formula	symmetry	case	functional	remark	result
c-elemental silicon	-	complex of H in an interstitial position and Ge at a substitutional site, charge +1, atom: Ge with 1 H at 1.66 Å and 3 Si at 2.38 Å, part of the defect	r2SCAN ΔSCF	such values missed their lab check; one k-point can split like atoms by about 0.3 eV; less sure, as charge may have moved towards the hole	Ge 2p core-level shift with respect to Ge_Si in the 0 charge state 1.00 eV; Ge 2p XPS shift due to final-state effects (referenced to germanium substituting for silicon in the 0 charge state) -0.01 eV
SiO2(101) (α-cristobalite, 4.9 single silanols/nm²)	-	band of the wag of CH2 bonded to two C (one mode per cell) at the reacting site after the step O-H* + Si(nPr)(OMe)3 → O-Si(nPr)(OMe)2* + MeOH, 1.6 nm² cell	r2SCAN+rVV10	not checked against measurements; the product may have lower forms	surface-normal component of the infrared intensity per cell 0.8 km/mol
4H-carborundum	-	complex of O in an interstitial position and Si-site P, 4H polytype, charge +1, C1 symmetry, atom: the defect's P, with 4 C as neighbours	r2SCAN	the defect has a further local mode, which wasn't calculated	ωE (stiffest axis, all other atoms clamped) 565 cm-1; Einstein wavenumber along the intermediate principal axis (all other atoms fixed) 537 cm-1; single-atom vibrational frequency in the softest direction with all other atoms frozen 513 cm-1
InGaZnO4 (amorphous)	-	O atom (bonded to 2 In, 1 Ga and 1 Zn; 2.71 Å from the defect) at an O vacancy holding one H (charge +1; as H on metal; the missing O was bonded to 1 In and 2 Zn; nearest metals Zn at 2.0 Å, In at 2.1 Å, Zn at 2.3 Å, Ga at 2.8 Å and Ga at 3.0 Å)	r2SCAN	such values missed their lab check; a learned potential made the glass	¹⁷O quadrupolar coupling constant C_Q 2.47 MHz; ηQ 0.69
hydroxylated wz-ZnO(0001) slab with a bridging OH surface density of 5.6 nm⁻²	-	reaction OH* + aniline → NHPh* + H2O, 1.08 nm² cell	r2SCAN+rVV10	not checked against measurements; the polar slab has an unscreened field	reaction energy from the separated reactants to the adsorbed products -1.34 eV; energy of the separated products relative to the separated reactants -0.31 eV; energy required to desorb the gaseous product 1.03 eV
thermal ALD of NiAl on Al/Ni-terminated NiAl(110) from Ni(Me-amd)2, then Al(CH3)3, then H2	-	doses: 10 Pa for 2 s then 100 Pa for 10 s then 100 Pa for 10 s, with 5 s purges, Me-amd: N,N'-dimethylacetamidinate	a mean-field microkinetic model on r2SCAN+rVV10//rev-vdW-DF2 (worse than guessing on published processes)	this model missed its lab check; growth from the precursor alone may be false; the precursor already loosens a ligand as it lands; the model has no sink for the precursor's carbon, so any that stays limits growth; self-limited growth, off the film's composition, with solid C favoured	net growth per cycle (GPC) of Al at 100 °C 0.00 atoms/nm²; net growth per cycle (GPC) of Ni at 100 °C 1.4 atoms/nm²
RuAl	Pm-3m	Ti on Al's site	r2SCAN	not checked against measurements	heat of solution of titanium (references: bulk Ti and bulk Al) -0.66 eV
H2O adsorbed on diamond(100)-(2×1) with one H on each dimer atom	-	coverage 0.99 per nm², intact	r2SCAN+rVV10	-	d_min(H_ads···H_surf), nonbonded 2.16 Å; maximum adsorption-induced O–H bond length change 0.002 Å
gas-phase ion-pair formation e⁻ + MgMe2 → MgMe⁺ + CH3⁻ + e⁻	-	-	PBE0-D3(BJ)//ωB97X-D3(BJ)	not checked against measurements	thermodynamic energy threshold E_thr at 0 K 9.33 eV
reaction InCl2Br(g) + e⁻ → InClBr(g) + Cl⁻(g)	-	-	ωB97M-V//ωB97X-D3(BJ)	not checked against measurements	thermodynamic energy threshold E_thr at 0 K 0.09 eV
regular silicon-oxygen bond near the interface of amorphous La2O3 on amorphous SiO2	-	2.7 Å into the amorphous SiO2 from interface 1, total charge 0, reaction: Si-O + a free H atom → Si• + H-O	HSE06	one path at one site in one model; an end point may not be fully relaxed; may include a change elsewhere in the stack; the path dips below its end; not checked against measurements	energy of the final state relative to the neutral site alone and a free H atom 0.00 eV
w-GaN:La with La at 8.33% of cation sites	-	stress-free, one quasi-random Ga44La4N48 cell, single domain	r2SCAN	not checked against measurements	piezoelectric constant e33 0.85 C m⁻²; piezoelectric constant e31 -0.45 C m⁻²; piezoelectric constant e15 -0.35 C m⁻²; effective e31 of a clamped film -0.70 C m⁻²
amorphous MoO3 with 4.1 OH/nm² (model of the native oxide on Mo)	-	reaction SiMe3(NMe2) → SiMe3* + NMe2* (SiMe3(NMe2) = (dimethylamino)trimethylsilane), 1.46 nm² cell, gas at 10 Pa	transition-state theory on r2SCAN+rVV10	this method missed its lab check on sticking probabilities; a lower, reacted state exists; an electron probably moves on adsorption; one patch of a glass that a learned potential made; the adsorbed molecule is an ion; the product can fall back, so it assumes a further step that takes 1 s; with estimated vibrations	log10 of net reaction events per site per second at 150 °C, disregarding competing reactions -6.6; log10 of net reaction events per site per second at 250 °C, disregarding competing reactions -5.9; log10 of net reaction events per site per second at 350 °C, disregarding competing reactions -5.9; log10 of net reaction events per site per second at 450 °C, disregarding competing reactions -7.0
amorphous In-Ga-Zn oxide (In:Ga:Zn = 2:1:3)	-	In atom (bonded to 6 O; 3.89 Å from the defect) at an O vacancy holding two H (charge 0; as two H on metals; the missing O was bonded to 1 In, 1 Ga and 2 Zn; nearest metals Ga at 1.9 Å, Zn at 2.1 Å, Zn at 2.1 Å, In at 2.4 Å and Zn at 3.3 Å)	r2SCAN	not checked against measurements; a learned potential made the glass; with the core hole its sign may differ	In 1s binding energy shift without final-state effects, relative to the In average in the defect-free film -0.10 eV; change in the atom's initial-state In 1s binding energy on introducing the defect -0.12 eV
gas-phase dissociative ionization e⁻ + TaF5(NMe3) → TaF4(NMe3) + F⁺ + 2 e⁻	-	-	ωB97M-V//ωB97X-D3(BJ)	not checked against measurements	thermodynamic energy threshold E_thr at 0 K 23.65 eV
monoclinic hafnium(IV) oxide	P21/c	N in an interstitial position, net spin 1 μB at charge -2 and 0 μB at charge -3	r2SCAN	one charge is never the lowest (negative U); the same atoms are lower as another defect; the carrier changes its orbital on the way; the host also self-traps holes; from an extrapolated curve; such barriers missed their lab check, and real ones can be far lower	ΔEb for hole capture, q = -3 (classical, from potential energy curves along the configuration coordinate) 0.11 eV
amorphous indium zinc oxide with an atomic In:Zn ratio of 1:3	-	metal with the most spin at an O vacancy (charge +1)	r2SCAN	not checked against measurements; a learned potential made the glass; this method's Ga and In couplings were 30 to 70% too small in two measured radicals; the isotropic part lacks core polarization; such forms are almost never the stable ones; most sites may ionize in a larger cell	isotropic ¹¹⁵In hyperfine coupling (mean over 6 sites where that is In) 2978 MHz; lowest ¹¹⁵In Fermi contact hyperfine coupling over 6 sites where the metal in question is In 1970 MHz; ¹¹⁵In contact hyperfine constant (max over sites where that atom is In, N = 6) 3999 MHz; scatter (1σ) of the isotropic ¹¹⁵In hyperfine coupling (over 6 sites where that is In) 712 MHz
an isolated pair of neutral Te and Pt atoms	-	lowest electronic state found, relative to the separate atoms	scalar-relativistic Hartree-Fock	not checked against measurements	interaction energy at a separation of 0.4 Å 8710.1 eV; interaction energy at a separation of 0.45 Å 6069.0 eV; interaction energy at a separation of 0.5 Å 4382.0 eV; interaction energy at a separation of 0.6 Å 2454.8 eV; interaction energy at a separation of 0.7 Å 1421.9 eV; interaction energy at a separation of 0.8 Å 846.5 eV
the aqueous cleavage of the Si-Si bond of Si(SiH3)(OH)2-SiH3 (a cluster model of silicon) by OH⁻ with N(CH3)4⁺	-	3 further explicit waters, etchant at 1 mol/L, its parts already together, associative path	ωB97M-V/SMD//B3LYP-D4	this method missed its lab check; in ωB97M-V/SMD it lies below a neighboring minimum, so is no barrier from that side	ΔG_TS2 (Si-Si breaking, T = 25 °C, relative to the free reactants) -3.6 kJ/mol
gas-phase OH⁺ formation via e⁻ + RhF2(OH) → RhF2 + OH⁺ + 2e⁻	-	-	CCSD(T)//ωB97X-D3(BJ)	not checked against measurements	thermodynamic energy threshold E_thr at 0 K 14.97 eV
reaction Rh(C2H4)2(Cp)* → Rh(C2H4)(Cp)* + C2H4* on Si-terminated MnP-type RhSi(011) (axes b < a < c)	-	-	RPBE//rev-vdW-DF2	this method puts whole depositions too far uphill	reaction energy with each species adsorbed separately -1.43 eV
gaseous ScCl3(PH3)⁻	-	doublet, anion of: trichloro(phosphine)scandium	ωB97X-D3(BJ)	-	spin population on the PH3 fragment from Hirshfeld analysis 0.13
amorphous In2O3	-	O atom (neighbours In at 2.04 Å (which has 5 O), In at 2.06 Å (6 O), In at 2.06 Å (5 O)), defect-free, quenched sample 2, 1 eV broadening, energy scale calibrated to ZnO's measured peak	LAK with a full core hole on r2SCAN geometries	such values missed their lab check; a learned potential made the glass	O K-edge absorption onset at a cross section of 0.25 Mb 531.38 eV; O K-edge XAS centroid (528–548 eV) 538.13 eV; position of the 1st of 3 absorption peaks at the O K edge 533.1 eV; O K-edge XAS peak position (peak 2 of 3) 535.6 eV; energy position of peak 3 of 3 in the O K-edge absorption spectrum 537.2 eV
amorphous indium zinc oxide with an atomic In:Zn ratio of 1:2	-	Zn atom (bonded to 4 O; 3.73 Å from the defect) at an O vacancy (charge 0; the missing O was bonded to 2 In and 2 Zn; nearest metals In at 1.5 Å, Zn at 1.9 Å, In at 2.6 Å, Zn at 3.0 Å and Zn at 3.0 Å)	r2SCAN	such values missed their lab check; a learned potential made the glass	nuclear quadrupole coupling constant C_Q of ⁶⁷Zn 17.6 MHz; ηQ 0.28